Mn-Ni-Ga compound Mn2NiGa (P4/nmm) by DFT-r2SCAN => heat of formation -0.28 eV atom⁻¹